## 4H-SiC, Pt-for-Si substitution (Pt_{Si}), 4H polytype, charge -2, spin 1, on the hexagonal site of Si, about C3v symmetry
PBEsol on HSE06 geometries results
remark: the ground state is unsure; a mean over unlike nuclei or directions
combined contribution of all carbon atoms to the net spin magnetisation: 1.02 electrons
combined contribution of all platinum atoms to the net spin magnetisation: 0.64 electrons
combined contribution of all silicon atoms to the net spin magnetisation: 0.35 electrons

## monoclinic ZrO2, defect pair of a Sc-for-Zr substitution and a C-for-O substitution (Sc_{Zr}–C_{O}), charge 0, spin 1/2, on the O site with 3 Zr at a mean 2.09 Å, about C1 symmetry
r²SCAN on HSE06 geometries results
remark: this charge is never the stable one
combined contribution of all carbon atoms to the net spin magnetisation: 0.63 electrons
combined contribution of all oxygen atoms to the net spin magnetisation: 0.23 electrons
combined contribution of all scandium atoms to the net spin magnetisation: 0.04 electrons
combined contribution of all zirconium atoms to the net spin magnetisation: 0.09 electrons

## ordered Hf0.5Zr0.5O2 in No. 7, defect pair of an Y-for-Hf substitution and a C-for-O substitution (Y_{Hf}–C_{O}), polar orthorhombic phase, Hf and Zr in alternate (001) planes, charge 0, spin 1/2, on the O site with 2 Hf and 2 Zr at a mean 2.19 Å, about C1 symmetry
PBEsol on HSE06 geometries results
remark: this charge is never the stable one
combined contribution of all carbon atoms to the net spin magnetisation: 0.60 electrons
combined contribution of all hafnium atoms to the net spin magnetisation: 0.07 electrons
combined contribution of all oxygen atoms to the net spin magnetisation: 0.27 electrons
combined contribution of all yttrium atoms to the net spin magnetisation: 0.03 electrons
combined contribution of all zirconium atoms to the net spin magnetisation: 0.03 electrons

## monoclinic HfO2 in P21/c, C on O's site next to Ta on Hf's site, charge +2, spin 1/2, on the O site with 3 Hf at a mean 2.08 Å, about C1 symmetry
DD-PBE0 on HSE06 geometries results
combined contribution of all carbon atoms to the net spin magnetisation: 0.68 electrons
combined contribution of all hafnium atoms to the net spin magnetisation: 0.03 electrons
combined contribution of all oxygen atoms to the net spin magnetisation: 0.24 electrons
combined contribution of all tantalum atoms to the net spin magnetisation: 0.05 electrons

## diamond (C), Ti at a substitutional site (Ti_{C}), charge +1, spin 1/2, about C1 symmetry
HSE06 results
combined contribution of all carbon atoms to the net spin magnetisation: 0.80 electrons
combined contribution of all titanium atoms to the net spin magnetisation: 0.20 electrons

## β-Ga2O3 in C2/m, C on O's site next to Si on Ga's site, charge 0, spin 1/2, on the Ga site with 4 O at a mean 1.84 Å and the O site with 3 Ga at a mean 1.87 Å, about C1 symmetry
PBEsol on HSE06 geometries results
combined contribution of all carbon atoms to the net spin magnetisation: 0.75 electrons
combined contribution of all gallium atoms to the net spin magnetisation: 0.02 electrons
combined contribution of all oxygen atoms to the net spin magnetisation: 0.20 electrons
combined contribution of all silicon atoms to the net spin magnetisation: 0.03 electrons